{"compound": "aqueous conversion of [Hg(H2O)6]²⁺ (octahedral, singlet) to [Hg(H2O)7]²⁺ (capped octahedral, singlet)", "system": "H₂O(l) used to balance the equation", "method": "ωB97M-V/SMD//B3LYP-D4 with 12 explicit outer waters and a learned potential's vibrations", "remark": "not checked against measurements; unsure by about 10 kJ/mol", "standard Gibbs free energy change at 25 °C [kJ mol⁻¹]": 2.0}
{"compound": "the aqueous conversion of [Y(H2O)8]³⁺ (square antiprismatic, singlet) to [Y(H2O)9]³⁺ (tricapped trigonal prismatic, singlet)", "system": "balanced by liquid water", "method": "ωB97M-V/SMD//B3LYP-D4 with 12 explicit outer waters and a learned potential's vibrations", "remark": "not checked against measurements; unsure by about 10 kJ/mol", "standard Gibbs free energy change at 25 °C [kJ mol⁻¹]": 8.0}
{"compound": "aqueous conversion of [WO(O2)2(OH)(H2O)]⁻ (distorted pentagonal bipyramidal, singlet, ligand bound by 4 O) to [WO(O2)2(OH)]⁻ (pentagonal pyramidal, singlet, ligand bound by 4 O)", "system": "balanced by liquid water; ligand, in any protonation state: peroxide", "method": "LC-ωPBE-D3(BJ)/SMD//B3LYP-D4 with no outer waters", "remark": "not checked against measurements", "standard Gibbs free energy change at 25 °C [kJ mol⁻¹]": -4.1}
{"compound": "aqueous conversion of [In(C2H3O2)(OH)(H2O)4]⁺ (octahedral, singlet, ligand bound by 1 carboxyl O) to [In(C2H3O2)(OH)(H2O)4]⁺ (pentagonal bipyramidal, singlet, ligand bound by 2 carboxyl O)", "system": "ligand, in any protonation state: acetate", "method": "PBE0-D3(BJ)/SMD//B3LYP-D4 with no outer waters", "remark": "not checked against measurements", "standard Gibbs free energy change at 25 °C [kJ mol⁻¹]": 10.8}
{"compound": "aqueous conversion of [Sr(HPO4)(H2O)7] (square antiprismatic, singlet, ligand bound by 1 phosphoryl O, protonated at phosphoryl O) to [Sr(HPO4)(H2O)6] (pentagonal bipyramidal, singlet, ligand bound by 1 phosphoryl O, protonated at phosphoryl O)", "system": "balanced by liquid water; ligand, in any protonation state: phosphate", "method": "LC-ωPBE-D3(BJ)/SMD//B3LYP-D4 with no outer waters", "remark": "not checked against measurements", "standard Gibbs free energy change at 25 °C [kJ mol⁻¹]": 4.8}
{"compound": "aqueous conversion of [Cu(C3H4N2)(OH)(H2O)3]⁺ (square pyramidal, doublet, ligand bound by 1 ring N, protonated at ring N) to [Cu(C3H4N2)(OH)(H2O)4]⁺ (octahedral, doublet, ligand bound by 1 ring N, protonated at ring N)", "system": "balanced by liquid water; ligand, in any protonation state: imidazole", "method": "LC-ωPBE-D3(BJ)/SMD//B3LYP-D4 with no outer waters", "remark": "not checked against measurements", "standard Gibbs free energy change at 25 °C [kJ mol⁻¹]": 11.7}
{"compound": "aqueous conversion of [Ti(C5H7O2)(OH)(H2O)3]²⁺ (octahedral, singlet, ligand bound by 2 carbonyl O) to [Ti(C5H7O2)(OH)(H2O)4]²⁺ (pentagonal bipyramidal, singlet, ligand bound by 2 carbonyl O)", "system": "balanced by liquid water; ligand, in any protonation state: acetylacetonate", "method": "LC-ωPBE-D3(BJ)/SMD//B3LYP-D4 with no outer waters", "remark": "not checked against measurements", "standard Gibbs free energy change at 25 °C [kJ mol⁻¹]": 33.8}
{"compound": "aqueous conversion of [RuO(HO2)2(O2)(H2O)] (trigonal bipyramidal, triplet, ligand bound by 3 O, protonated at O ×2) to [RuO(HO2)2(O2)] (trigonal bipyramidal, singlet, ligand bound by 4 O, protonated at O ×2)", "system": "balanced by liquid water; ligand, in any protonation state: peroxide", "method": "PBE0-D3(BJ)/SMD//B3LYP-D4 with no outer waters", "remark": "not checked against measurements; a ligand is largely a radical, so the oxidation state is only formal", "standard Gibbs free energy change at 25 °C [kJ mol⁻¹]": -2.9}
{"compound": "the aqueous conversion of [In(C2H3O2)2(H2O)4]⁺ (octahedral, singlet, ligand bound by 2 carboxyl O) to [In(C2H3O2)2(H2O)3]⁺ (pentagonal bipyramidal, singlet, ligand bound by 4 carboxyl O)", "system": "balanced by liquid water; ligand, in any protonation state: acetate", "method": "LC-ωPBE-D3(BJ)/SMD//B3LYP-D4 with no outer waters", "remark": "not checked against measurements", "standard Gibbs free energy change at 25 °C [kJ mol⁻¹]": -12.0}
{"compound": "aqueous conversion of [Te(OH)3(H2O)2]⁺ (distorted square pyramidal, singlet) to [Te(OH)3(H2O)3]⁺ (octahedral, singlet)", "system": "H₂O(l) used to balance the equation", "method": "PBE0-D3(BJ)/SMD//B3LYP-D4 with no outer waters", "remark": "not checked against measurements", "standard Gibbs free energy change at 25 °C [kJ mol⁻¹]": 5.2}
{"compound": "aqueous conversion of [MoF2(OH)3(H2O)]⁻ (distorted octahedral, triplet) to [MoF2(OH)3]⁻ (trigonal bipyramidal, triplet)", "system": "H₂O(l) used to balance the equation", "method": "ωB97M-V/SMD//B3LYP-D4 with no outer waters", "remark": "not checked against measurements", "standard Gibbs free energy change at 25 °C [kJ mol⁻¹]": -9.7}
{"compound": "aqueous conversion of [In(H3SiO4)(OH)(H2O)4]⁺ (octahedral, singlet, ligand bound by 1 O, protonated at O ×3) to [In(H3SiO4)(OH)(H2O)5]⁺ (pentagonal bipyramidal, singlet, ligand bound by 1 O, protonated at O ×3)", "system": "balanced by liquid water; ligand, in any protonation state: silicate", "method": "ωB97M-V/SMD//B3LYP-D4 with no outer waters", "remark": "not checked against measurements", "standard Gibbs free energy change at 25 °C [kJ mol⁻¹]": 15.3}
{"compound": "aqueous conversion of [Zn(C7H5O2)(H2O)5]⁺ (octahedral, singlet, ligand bound by 1 carboxyl O) to [Zn(C7H5O2)(H2O)3]⁺ (trigonal bipyramidal, singlet, ligand bound by 2 carboxyl O)", "system": "balanced by liquid water; ligand, in any protonation state: benzoate", "method": "ωB97M-V/SMD//B3LYP-D4 with no outer waters", "remark": "not checked against measurements", "standard Gibbs free energy change at 25 °C [kJ mol⁻¹]": 5.2}
{"compound": "aqueous conversion of [TiO(C2H3O2)2(H2O)2] (distorted pentagonal bipyramidal, singlet, ligand bound by 4 carboxyl O) to [Ti(C2H3O2)2(OH)2] (octahedral, singlet, ligand bound by 4 carboxyl O)", "system": "balanced by liquid water; ligand, in any protonation state: acetate", "method": "LC-ωPBE-D3(BJ)/SMD//B3LYP-D4 with no outer waters", "remark": "not checked against measurements", "standard Gibbs free energy change at 25 °C [kJ mol⁻¹]": 5.3}
{"compound": "aqueous conversion of [HfF(OH)4(H2O)]⁻ (octahedral, singlet) to [HfF(OH)4(H2O)2]⁻ (pentagonal bipyramidal, singlet)", "system": "H₂O(l) used to balance the equation", "method": "LC-ωPBE-D3(BJ)/SMD//B3LYP-D4 with no outer waters", "remark": "not checked against measurements", "standard Gibbs free energy change at 25 °C [kJ mol⁻¹]": 40.2}
{"compound": "aqueous conversion of [CrF2(OH)3(H2O)]²⁻ (octahedral, quartet) to [CrF2(OH)3]²⁻ (square pyramidal, quartet)", "system": "H₂O(l) used to balance the equation", "method": "r2SCAN-D4/SMD//B3LYP-D4 with no outer waters", "remark": "not checked against measurements", "standard Gibbs free energy change at 25 °C [kJ mol⁻¹]": 17.5}
{"compound": "aqueous conversion of [WO2(C3H2O4)(OH)(H2O)]⁻ (distorted octahedral, singlet, ligand bound by 2 carboxyl O) to [WO2(C3H3O4)(OH)2(H2O)]⁻ (octahedral, singlet, ligand bound by 1 carboxyl O, protonated at carboxyl O)", "system": "balanced by liquid water; ligand, in any protonation state: malonate", "method": "PBE0-D3(BJ)/SMD//B3LYP-D4 with no outer waters", "remark": "not checked against measurements", "standard Gibbs free energy change at 25 °C [kJ mol⁻¹]": 10.5}
{"compound": "aqueous conversion of [Cd(C6H4O2)(H2O)3] (distorted square pyramidal, singlet, ligand bound by 2 phenolic O) to [Cd(C6H5O2)(OH)(H2O)] (seesaw, singlet, ligand bound by 1 phenolic O and 1 phenolic OH, protonated at coordinated phenolic O)", "system": "balanced by liquid water; ligand, in any protonation state: catecholate", "method": "ωB97M-V/SMD//B3LYP-D4 with no outer waters", "remark": "not checked against measurements", "standard Gibbs free energy change at 25 °C [kJ mol⁻¹]": 13.7}
{"compound": "aqueous conversion of [Cu(C2H8N2)2(H2O)2]²⁺ (octahedral, doublet, ligand bound by 4 amine N) to [Cu(C2H8N2)2]²⁺ (square planar, doublet, ligand bound by 4 amine N)", "system": "balanced by liquid water; ligand, in any protonation state: ethylenediamine", "method": "r2SCAN-D4/SMD//B3LYP-D4 with no outer waters", "remark": "not checked against measurements", "standard Gibbs free energy change at 25 °C [kJ mol⁻¹]": 3.3}
{"compound": "aqueous conversion of [La(C2H6O7P2)(H2O)6]⁺ (square antiprismatic, singlet, ligand bound by 2 phosphoryl O, protonated at alcohol O and phosphoryl O ×2) to [La(C2H6O7P2)(H2O)5]⁺ (dodecahedral, singlet, ligand bound by 1 alcohol OH and 2 phosphoryl O, protonated at coordinated alcohol O and phosphoryl O ×2)", "system": "balanced by liquid water; ligand, in any protonation state: 1-hydroxyethane-1,1-diphosphonate", "method": "LC-ωPBE-D3(BJ)/SMD//B3LYP-D4 with no outer waters", "remark": "not checked against measurements", "standard Gibbs free energy change at 25 °C [kJ mol⁻¹]": 3.6}
{"compound": "aqueous conversion of [Zn(C3H4N2)(OH)(H2O)3]⁺ (trigonal bipyramidal, singlet, ligand bound by 1 ring N, protonated at ring N) to [Zn(C3H4N2)(OH)(H2O)2]⁺ (tetrahedral, singlet, ligand bound by 1 ring N, protonated at ring N)", "system": "balanced by liquid water; ligand, in any protonation state: imidazole", "method": "PBE0-D3(BJ)/SMD//B3LYP-D4 with no outer waters", "remark": "not checked against measurements", "standard Gibbs free energy change at 25 °C [kJ mol⁻¹]": -7.1}
{"compound": "aqueous conversion of [Hf(HPO4)(H2O)6]²⁺ (dodecahedral, singlet, ligand bound by 2 phosphoryl O, protonated at phosphoryl O) to [Hf(HPO4)(H2O)7]²⁺ (tricapped trigonal prismatic, singlet, ligand bound by 2 phosphoryl O, protonated at phosphoryl O)", "system": "balanced by liquid water; ligand, in any protonation state: phosphate", "method": "ωB97M-V/SMD//B3LYP-D4 with no outer waters", "remark": "not checked against measurements", "standard Gibbs free energy change at 25 °C [kJ mol⁻¹]": 28.8}
{"compound": "the aqueous conversion of [In(HO2)3(H2O)3] (octahedral, singlet, ligand bound by 3 O, protonated at O ×3) to [In(HO2)3(H2O)2] (trigonal bipyramidal, singlet, ligand bound by 3 O, protonated at O ×3)", "system": "balanced by liquid water; ligand, in any protonation state: peroxide", "method": "PBE0-D3(BJ)/SMD//B3LYP-D4 with no outer waters", "remark": "not checked against measurements", "standard Gibbs free energy change at 25 °C [kJ mol⁻¹]": 1.4}
{"compound": "aqueous conversion of [BiCl3(H2O)3] (octahedral, singlet) to [BiCl3(H2O)2] (square pyramidal, singlet)", "system": "H₂O(l) used to balance the equation", "method": "LC-ωPBE-D3(BJ)/SMD//B3LYP-D4 with no outer waters", "remark": "not checked against measurements", "standard Gibbs free energy change at 25 °C [kJ mol⁻¹]": -12.9}
{"compound": "aqueous conversion of [Ge(OH)5]⁻ (trigonal bipyramidal, singlet) to [GeO(OH)3]⁻ (tetrahedral, singlet)", "system": "H₂O(l) used to balance the equation", "method": "PBE0-D3(BJ)/SMD//B3LYP-D4 with no outer waters", "remark": "not checked against measurements", "standard Gibbs free energy change at 25 °C [kJ mol⁻¹]": 8.2}
{"compound": "the aqueous conversion of [Ru(SO4)(H2O)5]⁺ (octahedral, doublet, ligand bound by 1 sulfuryl O) to [Ru(HSO4)(OH)(H2O)4]⁺ (octahedral, doublet, ligand bound by 1 sulfuryl O, protonated at sulfuryl O)", "system": "balanced by liquid water; ligand, in any protonation state: sulfate", "method": "LC-ωPBE-D3(BJ)/SMD//B3LYP-D4 with no outer waters", "remark": "not checked against measurements", "standard Gibbs free energy change at 25 °C [kJ mol⁻¹]": 10.2}
{"compound": "aqueous conversion of [YF5(H2O)]²⁻ (octahedral, singlet) to [YF5]²⁻ (trigonal bipyramidal, singlet)", "system": "H₂O(l) used to balance the equation", "method": "r2SCAN-D4/SMD//B3LYP-D4 with no outer waters", "remark": "not checked against measurements", "standard Gibbs free energy change at 25 °C [kJ mol⁻¹]": 5.1}
{"compound": "the aqueous conversion of [Cr(C3H2O4)(H2O)4]⁺ (octahedral, quartet, ligand bound by 2 carboxyl O) to [Cr(C3H3O4)(OH)(H2O)4]⁺ (octahedral, quartet, ligand bound by 1 carboxyl O, protonated at carboxyl O)", "system": "balanced by liquid water; ligand, in any protonation state: malonate", "method": "r2SCAN-D4/SMD//B3LYP-D4 with no outer waters", "remark": "not checked against measurements", "standard Gibbs free energy change at 25 °C [kJ mol⁻¹]": 31.2}
{"compound": "aqueous conversion of [In(C6H5O)(H2O)5]²⁺ (octahedral, singlet, ligand bound by 1 phenolic O) to [In(C6H5O)(H2O)6]²⁺ (pentagonal bipyramidal, singlet, ligand bound by 1 phenolic O)", "system": "balanced by liquid water; ligand, in any protonation state: phenolate", "method": "PBE0-D3(BJ)/SMD//B3LYP-D4 with no outer waters", "remark": "not checked against measurements", "standard Gibbs free energy change at 25 °C [kJ mol⁻¹]": 23.5}
{"compound": "aqueous conversion of [Cu(C2H4NO2)(H2O)4]⁺ (octahedral, doublet, ligand bound by 1 amine N and 1 carboxyl O) to [Cu(C2H4NO2)(H2O)3]⁺ (square pyramidal, doublet, ligand bound by 1 amine N and 1 carboxyl O)", "system": "balanced by liquid water; ligand, in any protonation state: glycinate", "method": "ωB97M-V/SMD//B3LYP-D4 with 12 explicit outer waters and a learned potential's vibrations", "remark": "not checked against measurements; unsure by about 10 kJ/mol", "standard Gibbs free energy change at 25 °C [kJ mol⁻¹]": 17.0}
{"compound": "aqueous conversion of [Ca(SO4)(H2O)5] (distorted pentagonal bipyramidal, singlet, ligand bound by 2 sulfuryl O) to [Ca(SO4)(H2O)6] (capped trigonal prismatic, singlet, ligand bound by 1 sulfuryl O)", "system": "balanced by liquid water; ligand, in any protonation state: sulfate", "method": "r2SCAN-D4/SMD//B3LYP-D4 with no outer waters", "remark": "not checked against measurements", "standard Gibbs free energy change at 25 °C [kJ mol⁻¹]": 4.1}
{"compound": "aqueous conversion of [Ce(SO4)(H2O)7]⁺ (dodecahedral, doublet, ligand bound by 1 sulfuryl O) to [Ce(SO4)(H2O)8]⁺ (tricapped trigonal prismatic, doublet, ligand bound by 1 sulfuryl O)", "system": "balanced by liquid water; ligand, in any protonation state: sulfate", "method": "LC-ωPBE-D3(BJ)/SMD//B3LYP-D4 with no outer waters", "remark": "not checked against measurements", "standard Gibbs free energy change at 25 °C [kJ mol⁻¹]": 10.4}